DFT (PBEsol) gives Nb self-diffusion along the Σ3 (111)[1-10] symmetric tilt grain boundary in bcc Nb (remark: the same calculation in r2SCAN missed its lab check; the interface's composition is only metastable; a lower structure of the clean boundary exists) a Nb monovacancy formation energy of -0.19 eV and a formation energy of the Nb self-interstitial atom (SIA) of 0.59 eV.